monoclinic CuAg2TlTe2 in No. 12 by r²SCAN+rVV10 -> shear modulus G 9 GPa, modulus of elasticity in tension 26 GPa
CsTlTiO3 in P21/m by HSEsol -> cell volume per atom 20 Å^3/atom
ScBeP in P4/nmm by r2SCAN -> net magnetic moment μ 0.0 μ_B/atom
Cs3VSe4 in I-43m by PBE -> enthalpy of formation -1.1 eV per atom
orthorhombic Al3Pd2Ac in No. 63 by r2SCAN -> enthalpy of formation -0.8 eV per atom
tetragonal CrNi2O5 in No. 141 by r2SCAN -> density 4.59 g/cm3, formation energy ΔEcp relative to the most competing phases 46 meV/atom, E_coh per atom 4.86 eV per atom, DOS at EF 0.03 per eV per atom
K2AgAsSe4 in Fddd by r²SCAN+rVV10 -> cell volume per atom 29 Å^3/atom
orthorhombic CuTl2O4 in No. 64 by r2SCAN -> cell volume per atom 13 Å^3/atom